Calculated properties

DD-RSH-CAM run on zinc-blende indium arsenide (space group F-43m), C_As center finished: d_min(C–In), q = -1 = 2.24 Å, displacement of C from the lattice site in charge state -1 = 0.01 Å